With r²SCAN, we obtain for Al3Pt2 (space group #164) a shear modulus μ of 86 GPa and a modulus of elasticity of 220 GPa.
Calculations on Nb2S4V (space group #11) with r²SCAN yield a K0 of 79 GPa.
Calculations on Al14Ca2O32Sr10Te (space group #82) with r²SCAN yield a ρ of 3.52 g cm⁻³, an energy relative to competing phases of 18 meV/atom and a cohesive energy Ec of 6.05 eV per atom.
Calculations on ClGaS2Zn (space group #164) with HSE06 yield a computed Eg (direct) of 0.43 eV.
Calculations on Mg2PtO4 (space group Imma) with B3LYP yield a computed Eg (direct) of 3.17 eV and a ρ of 6.48 g cm⁻³.
Calculations on ordered Ge0.75Si0.25 (space group #122) with HSE06 yield a computed energy gap of 1.1 eV.
Calculations on NaTbS2 (space group Fd-3m) with r²SCAN yield a ρ of 4.49 g cm⁻³ and an energy relative to competing phases of -145 meV/atom.
Calculations on Cu2MgSiTe4 (space group Pmn21) with HSE06 with spin-orbit coupling yield a computed energy gap of 0.8 eV.
Calculations on BaBe4F16Sr3 (space group #81) with r²SCAN yield a K0 of 78 GPa.
Calculations on PbMgTeO6 (space group P-31c) with r²SCAN yield an atomic volume of 12 Å^3/atom.
With r²SCAN, we obtain for a (10-10)-oriented Au2GaMg surface (space group #194) a work function of 4.1 eV.
Calculations on a (0001)-oriented NaTe2Y surface (space group #166) with r2SCAN+rVV10 yield an ionization potential of 3.2 eV.
With DD-r2SCANH with spin-orbit coupling, we obtain for Ac3AlSe6 (space group Cmc21) a computed energy gap of 3.4 eV.
With r²SCAN, we obtain for Be3Cu2Ni4Si3 (space group #194) a ρ of 6.10 g cm⁻³, an energy relative to competing phases of 107 meV/atom, a cohesive energy Ec of 4.60 eV per atom and a total DOS at the Fermi energy of 0.26 per eV per atom.
Calculations on Cu15Ga15Te32YbZn (space group #1) with HSEsol yield a formation energy of -0.4 eV per atom.
Calculations on MoO6Te (space group #148) with r2SCANh yield a net magnetic moment μ of 0.0 Bohr magnetons per atom.
Calculations on a (001)-oriented Ir2Ru3V surface (space group #1) with r²SCAN yield a specific surface energy of 2.7 J/m^2.
Calculations on Al4K2Si4Sr (space group #139) with r2SCAN+rVV10 yield a net magnetic moment μ of 0.0 Bohr magnetons per atom.
With r²SCAN, we obtain for ordered MgSe0.75S0.25 (space group #221) a net magnetic moment μ of 0.0 Bohr magnetons per atom.
With r²SCAN, we obtain for the (10-2) surface of U4Zr5C9 (space group C2/m) a work function of 2.9 eV.
With r²SCAN, we obtain for interstitial H in Cu2Zn3Zr (space group #191) a binding energy of an extra hydrogen atom to the host lattice of 0.00 eV, a relaxation volume of one H interstitial of 1.9 Å3 and a change in total magnetization of the cell upon insertion of one H atom of 0.00 Bohr magnetons.
Calculations on NiPd3 (space group #123) with r²SCAN yield an atomic volume of 14 Å^3/atom.
Calculations on In3Ga8CmF36 (space group #150) with r²SCAN yield an atomic volume of 13 Å^3/atom.
Calculations on C9RbTa9 (space group #123) with r²SCAN yield a net magnetic moment μ of 0.0 Bohr magnetons per atom.